Simulation summary

| Crystal | Symmetry | System | Method | Calculated band gap [eV] |
|---|---|---|---|---|
| LaYTi2O6 | P4/mmm | - | hybrid DFT (HSE06) | 0.00 |
| Pd2B | Pnnm | -2.4% uniaxial strain along [010] | hybrid DFT (HSE06) | 0.00 |